Simulation summary

(10-10) wurtzite MgTe surface, 8.0 Å thick film by WC => electron affinity 3.40 eV
rutile GeO2 (space group P42/mnm), (110) surface, 12.5 Å film by PBEsol+D3(BJ) => electron affinity 6.49 eV
(11-20) In2GaAs3 surface (space group P3m1), 8.4 Å thick film by PBE+D3 => electron affinity 3.76 eV
In4Te2SeS, sheet by PBE+D3(BJ) => electron affinity 4.40 eV
(110) cubic AlSb surface, 15.4 Å thick film by PBE => electron affinity 4.22 eV [experimental value: electron affinity = 3.65 eV (single crystal, (110) face, photoelectric threshold minus gap)]
ZnO, (10-10) film, about 11 Å thick by LDA => electron affinity 5.38 eV
(110) zinc-blende Sn0.5Ge0.5 surface, d_slab = 8.8 Å, hydrogen termination by PBE => electron affinity 4.00 eV
(11-20) YScO3 surface (space group P3m1), 5.3 Å thick film by PBEsol => electron affinity 1.53 eV
In3Se2S (space group Cm), sheet, 2 layers by LDA (remark: doubtful) => electron affinity 4.67 eV
(11-20) Ga3PAsSb surface (space group P3m1), 6.1 Å thick film by PBE => electron affinity 4.65 eV
GeCrTe3, two-dimensional (2D) nanosheet by HSE06 => electron affinity 4.19 eV
(110) tetragonal SiS2 surface (space group I-42d), 9.7 Å thick film by r2SCAN => electron affinity 4.21 eV
InGaSSe (space group R3m), two-dimensional (2D) nanosheet, number of layers: 1 by PBEsol+D3(BJ) (remark: doubtful) => electron affinity 4.27 eV
4H-SiC (space group P63mc), (10-10) surface, 10.7 Å film, hydrogen-capped by HSEsol => electron affinity 2.10 eV
Al3As2Bi (space group I-4m2), (100) surface, 4.2 Å film by PBE => electron affinity 3.55 eV
(11-20) wurtzite GaP surface, 7.7 Å thick film by HSE06@PBE => electron affinity 3.54 eV [experimental value: GaP (cubic, F-43m): electron affinity = 4 eV]
ZrO2 (space group Pca21), (100) surface, 8.0 Å film by HSE06@PBE (remark: doubtful: the cells may differ in a second way, such as a distortion that only some of them made, so their differences needn't come from the stated change) => electron affinity 2.79 eV [experimental value: ZrO2 (phase not stated): electron affinity = 2.5 eV]
(110) zinc-blende CuBr surface, 8.1 Å thick film by revPBE => electron affinity 2.84 eV
HfSnS4, (110)-cut slab, parent-cubic {100} orientation, thickness of about 8 Å, with replacement of the outermost sulfur by selenium by HSE06@PBE => electron affinity 4.97 eV
(100) ordered Ga0.8Al0.2P surface (space group I-4m2), 3.9 Å thick film by PBEsol => electron affinity 3.83 eV
hessite (Ag2Te), (001)-oriented surface, 7.7 Å thick film by RPBE => electron affinity 3.61 eV
(100) Sc3In2AlN6 surface (space group C2/m), 14.3 Å thick film by PBEsol => electron affinity 3.62 eV
alpha-Ga2O3 (space group R-3c), (0001) surface, 6.8 Å film by PBE+D3(BJ) => electron affinity 4.21 eV [experimental value: Ga2O3 (C2/m): electron affinity = 4 eV]
erlichmanite (OsS2), (001)-oriented surface, 8.4 Å thick film by PBEsol => electron affinity 4.38 eV
(001) NaSb surface (space group P2_1/c), 16.4 Å thick film by PW91 => electron affinity 2.72 eV
(100) t-HfO2 surface, 5.3 Å thick film by LDA => electron affinity 2.48 eV [experimental value: HfO2 (phase not stated): electron affinity = 2.7 eV]
Sn3S2Se4 (space group C2/m), sheet, 2 layers by PBE+D3(BJ) => electron affinity 5.23 eV
ordered Ga0.5Al0.5As, (11-20)-cut slab, parent-cubic {110} orientation, thickness of about 10 Å, with replacement of the outermost arsenic by antimony by PBEsol+D3 => electron affinity 4.32 eV
SiGe (space group P3m1), (11-20) surface, 7.9 Å film, hydrogen-capped by TPSS => electron affinity 3.39 eV
(010) Al3PAs2 surface (space group Imm2), 18.0 Å thick film by PW91 => electron affinity 4.46 eV
ordered In0.5Al0.5Se, two-dimensional (2D) nanosheet by PBEsol+D3(BJ) => electron affinity 3.75 eV
(010) InBr surface (space group Cmcm), 6.0 Å thick film by PBE => electron affinity 2.64 eV